Computed values

Compound; Symmetry; Functional; Energy of mixing from InS and InSe in the R-3m structure [meV/atom]
ordered InSe0.5S0.5; P2/m; vdW-DF-C09; 3.724